Computed values

We ran r2SCAN+U on a (121)-oriented orthorhombic yttrium orthoferrite surface and found that its E<sub>vac</sub> − E<sub>VBM</sub> is 6.02 eV.